Calculated properties

Q: What does PBEsol give for CaPdSb2O6 (R3)?
A: The calculated minimum direct band gap is 0.972 eV.

Task: estimate the HSE06 result for monoclinic SrPbCdO₂ICl (Cm).
Answer: calculated minimum direct band gap 4.048 eV

Q: What does PBEsol+D3 give for tetragonal ordered Mg₀.₇₅Zn₀.₂₅O (P4/mmm)?
A: The calculated minimum direct band gap is 3.689 eV.

Q: What does HSE06 give for tetragonal Al₂TeSe₄ (I4/m)?
A: The calculated minimum direct band gap is 2.636 eV.

Q: What does DD-r2SCANH give for RbTlPdF3Br (Pm) (-1% biaxial strain in the (001) plane)?
A: The calculated minimum direct band gap is 4.409 eV.

Q: What does HSE06 give for triclinic BaCu₂GeS₃Se (P1) (-1% biaxial strain in the (100) plane)?
A: The calculated minimum direct band gap is 1.815 eV.

Task: estimate the r2SCAN0 result for trigonal ordered Sn₀.₅Ge₀.₅ (P3m1).
Answer: calculated minimum direct band gap 0.581 eV

Q: What does r2SCAN+D4 give for tetragonal Au₂AlBSe₄ (I-4)?
A: The calculated minimum direct band gap is 0.753 eV.